With DFT-r2SCAN, we obtain for a Bi-for-Nb substitution in delta′-niobium(III) nitride (P63/mmc, #194) (1 in every 18 substituted) a density of states within about 0.4 eV of the Fermi level of 0.216 states/eV per atom.